formula	space group	case	theory	remark	result
NiCu	Pm-3m	-	revTPSS	-	density of states within about 0.2 eV of the Fermi level 1.564 states/eV per atom; mean Fermi velocity 1.859 10⁵ m/s; spin polarisation near the Fermi level -46.73 %; largest spin moment on one atom 0.181 μB
In2Au4SbP	I4/mmm	-	DFT (PBEsol)	doubtful	density of states within about 0.2 eV of the Fermi level 0.459 states/eV per atom
CrW₂CN₂	I4/mmm	-	optB88-vdW	-	density of states within about 0.2 eV of the Fermi level 0.621 states/eV per atom
MoP2	C2/m	+2.4% uniaxial strain along [001]	OFR2	-	density of states within about 0.2 eV of the Fermi level 0.229 states/eV per atom